Computed values

compound	space group	method	remark	energy of mixing ΔE_mix (reference states: Mg3Sc2SiO8 and Mg3Al2SiO8, both in space group Cm) [meV atom⁻¹]
AlMg3O8ScSi	Cm	SCAN+rVV10	doubtful: it includes the strain energy of another functional's geometry	25.93